First-principles data

WFe2Zn (P4/mmm) by PBEsol -> crystallographic density Dx 12.08 g/cm^3, mean nearest-neighbour distance 2.544 angstrom, cell length a 2.684 angstrom, lattice parameter c 6.887 angstrom, mean bond length between the Fe site and its 12 nearest neighbours 2.603 angstrom
NaMg2AlSeS3 (Cm), -1% biaxial strain in the (010) plane by mTASK -> effective mass of electrons 0.48 m_e
RuCo6Ag3 (P3m1) by TM -> density of states within about 0.2 eV of the Fermi energy 0.723 states/eV per atom, spin polarization P close to the Fermi level -34.24 %, maximum site-projected spin moment 1.785 Bohr magnetons
SrRu2GeAs (Fmm2), Fmm2 order by PBEsol (remark: doubtful: it relaxed to a cell whose proportions differ from the given one's by over 8%) -> ΔHf -0.59 eV/atom
LaCuSb2O7Cl (P4/mmm) by r2SCAN (remark: doubtful: the average over energy may be far from the value at the Fermi level itself, and can even change the other way) -> density of states within about 0.4 eV of the Fermi energy 0.112 states/eV per atom
CaFe2O4-type NaTi2O4 by WC -> ΔHf -3.02 eV/atom
WO2 (Fm-3m) by rev-vdW-DF2 (remark: doubtful) -> density of states within about 0.2 eV of the Fermi energy 1.523 states/eV per atom, relative energy E_rel (reference: R3m structure) 462.3 meV per atom
GdVO4 (I41/amd), +0.5% uniaxial strain along [110] by r2SCAN -> net spin moment 1.17 μB per atom
TiSeS4 (P2/m), on the lattice of ZrSeS4 by r2SCAN+D3(BJ) -> calculated E_gap 0.66 eV
In8AlGaP6Sb4 (C2), +3% shear strain between [100] and [010] by PBEsol -> strain energy per atom 2.683 meV per atom, shearing stress 1.036 GPa
LuPt2Ni (P4/mmm) by PBEsol -> net spin moment 0.10 μB per atom
LaGeTe3 (P-31m) by r2SCAN+D3(BJ) -> crystallographic density Dx 5.347 g/cm^3, mean nearest-neighbour distance 2.694 angstrom, cell length a 7.618 angstrom, lattice parameter c 7.345 angstrom, mean bond length between the Ge site and its 4 nearest neighbours 2.554 angstrom
Ca2LiAuIn4 (Amm2) by r2SCAN -> crystallographic density Dx 6.466 g/cm^3, mean nearest-neighbour distance 2.901 angstrom, cell length a 7.554 angstrom, b lattice parameter 4.663 angstrom, lattice parameter c 10.84 angstrom, mean bond length between the Ca site and its 13 nearest neighbours 3.408 angstrom
Y4SnGeSe2 (P2/m) by r2SCAN -> mean bond length between the Y site and its 6 nearest neighbours 2.972 angstrom
AuSn4InSb4 (P2), -1.5% uniaxial strain along [001] by HSE06 (remark: doubtful) -> density of states within about 0.2 eV of the Fermi energy 0.422 states/eV per atom
Fe2Pt2Ni7 (C2/m) by PBEsol -> volume per atom 11.5 A^3/atom
Mn2Zn5Ga (Pbam) by PBEsol -> minimum optical phonon frequency ω_min at the Γ point (imaginary modes negative) 70.59 1/cm
CoAl5 (P4/mmm) by r2SCAN -> stiffness matrix element C33 188.9 GPa, stiffness matrix element C44 50.62 GPa, νH 0.257, polycrystalline P-wave velocity 7.331 km/s, polycrystalline shear wave velocity 4.193 km/s, Debye temperature ΘD from the average sound velocity 570.3 K
CuAg3Hg2Si2S8 (P1), at 1.5 GPa by evGW0@r2SCAN -> calculated E_gap 1.42 eV
ZnInAsSe (R3m), +4.5% biaxial strain in the (0001) plane by r2SCAN -> calculated direct gap Eg,dir 0.518 eV
Ga2GeO5 (Pnnm), at 10 GPa by r2SCAN -> calculated direct gap Eg,dir 3.500 eV
VCd3 (Pm-3m), on the lattice of NbCd3 by PBEsol+DMFT -> maximum dynamically screened moment of a d shell in the paramagnetic state 3.851 Bohr magnetons, largest instantaneous d-shell magnetic moment 3.998 Bohr magnetons
HfNb2Ta6C6 (Immm) by PBEsol -> density of states within about 0.4 eV of the Fermi energy 0.424 states/eV per atom
CaZnPH (R-3m) by MS-B86bl -> effective mass of electrons 0.42 m_e